First-principles data

Y2(CN2)3 (yttrium cyanamide) in C2/m / r2SCAN / heat of formation -0.9 eV/atom
PtAg2Br6 in C2/m / r2SCAN+rVV10 / heat of formation -0.4 eV/atom; vs lab value: PtAg2Br6 (phase not stated): formation enthalpy -398 kJ/mol (single crystal, 298 K)
LiIrPtAl in P4/nmm / r2SCAN / heat of formation -0.8 eV/atom
CaHgO2 in R-3m / r2SCAN / heat of formation -1.9 eV/atom
Rb3NbTe4 in Pnma / r2SCAN+rVV10 / heat of formation -1.0 eV/atom
BiPb in P4/mmm / PBEsol / heat of formation 0.0 eV/atom
ZrOSe in P213 / r2SCAN+rVV10 / heat of formation -2.7 eV/atom
LiAlC2N4 in C2/m / HSE06 / heat of formation -0.5 eV/atom
Pt2ThB2C in I4/mmm / r2SCAN / heat of formation -0.7 eV/atom
CdNa4As2 in R-3m / HSE06 / heat of formation -0.5 eV/atom
Ca2(O2)F2 in P-3m1 / r2SCAN / heat of formation -3.1 eV/atom
ZnSi2As2 in P222_1 / r2SCAN / heat of formation -0.1 eV/atom